In4GaP5 [I-4m2] by DFT (LDA) → CBM effective mass 0.05 m₀
tetragonal BaSr₂Hf₃O₉ [P4/mmm, No. 123] by DFT (r2SCAN) → CBM effective mass 0.49 m₀
Hf3Se2S4 [P-1] by r²SCAN+D3(BJ) (remark: doubtful) → CBM effective mass 0.56 m₀
monoclinic YAl₃O₆ [C2/m, No. 12], under biaxial strain of -3.6% in the (001) plane, other dimensions fixed by GLLB-SC → CBM effective mass 0.47 m₀
tetragonal Ba₂PbZrO₆ [P4/mmm, No. 123] by DFT (r2SCAN) → CBM effective mass 0.30 m₀
rhombohedral SnSi₄C₅ [R3m, No. 160], +1.5% shear deformation between [1-100] and [0001] by GFN1-xTB (tight binding) → CBM effective mass 0.67 m₀
monoclinic Mg₂Cd₃HgTe₆ [Cm, No. 8], (100) biaxial strain, ε = +2% by DFT-PBE → CBM effective mass 0.08 m₀
cubic AlIn₃P₄ [P-43m, No. 215] by DFT (r2SCAN) → CBM effective mass 0.12 m₀
Sn2ZrTiO6 [Pmm2] by DFT (r2SCAN) (remark: doubtful) → CBM effective mass 0.55 m₀
rhombohedral In₅ScN₆ [R3, No. 146] by rSCAN → CBM effective mass 0.13 m₀
Zr3SiO8 [Pmm2] by revPBE → CBM effective mass 0.57 m₀
rhombohedral LiNO₃ [R-3c, No. 167] by DFT (r2SCAN) → CBM effective mass 3.82 m₀
rhombohedral Y₂CdP₂Br₂ [R3m, No. 160] by TPSS → CBM effective mass 0.23 m₀
monoclinic HfSiO₄ [P2, No. 3] by DFT-PBEsol → CBM effective mass 0.59 m₀
10H-ZnS, uniaxially strained by -3% along [1-100], zero transverse strain by DFT-PBEsol → CBM effective mass 0.18 m₀; vs lab value: unstrained ZnS (phase not stated): electron mass 0.28 m_e (300 K)
monoclinic SnSiO₄ [P2, No. 3] by DFT-PBEsol → CBM effective mass 0.48 m₀
C [Fd-3m], at 2 GPa by DFT-PBE → CBM effective mass 0.40 m₀; vs lab value: C (diamond, Fd-3m) at ambient pressure: electron mass 0.386 m_e (single crystal, conductivity, time-resolved cyclotron resonance)
orthorhombic Cs₂Pb₂F₃I₃ [Pmm2, No. 25] by DFT-PBE → CBM effective mass 3.35 m₀
3R-CuRhO₂ by DFT (r2SCAN) → CBM effective mass 0.56 m₀
beta-NaS, under 4 GPa pressure by optB88-vdW → CBM effective mass 0.50 m₀
ScAlO3 [C2/c] by PW91 → CBM effective mass 2.62 m₀
Mg2SiGeO6 [Cm] by DFT-PBEsol → CBM effective mass 0.40 m₀
Al3BP2As2 [Pmm2] by DFT-PBE → CBM effective mass 0.35 m₀
hexagonal Hf₂N₂S [P6₃/mmc, No. 194], (0001) biaxial strain, ε = -1.5% by DFT-PBEsol → CBM effective mass 0.42 m₀
tetragonal HfGeO₄ [I4₁/a, No. 88], under 10 GPa pressure by DFT-PBEsol → CBM effective mass 0.75 m₀
monoclinic LiNbO₃ [C2/m, No. 12], under uniaxial strain of +1.6% in the [010] direction by DFT-PBEsol (remark: doubtful) → CBM effective mass 3.54 m₀
tetragonal HfZr₂GeO₈ [P-4m2, No. 115] by DFT (r2SCAN) → CBM effective mass 0.38 m₀
rhombohedral Sc₂In₂AlN₅ [R3m, No. 160], (0001) biaxial strain, ε = +1.6% by DFT-PBEsol → CBM effective mass 0.40 m₀
rhombohedral Sc₃GaAlN₅ [R3m, No. 160] by DFT (LDA) → CBM effective mass 0.39 m₀
cubic Sn₃SiC₄ [P-43m, No. 215], under biaxial strain of +1% in the (001) plane, other dimensions fixed by RPBE (remark: doubtful: the k-points may have missed a band edge, or a crossing of bands) → CBM effective mass 0.54 m₀
orthorhombic Sc₄InN₅ [Immm, No. 71], under uniaxial strain of -1.2% in the [001] direction by DFT (LDA) → CBM effective mass 0.28 m₀
ZnCdCu4Si2Se8 [Pm] by DFT-PBEsol → CBM effective mass 0.08 m₀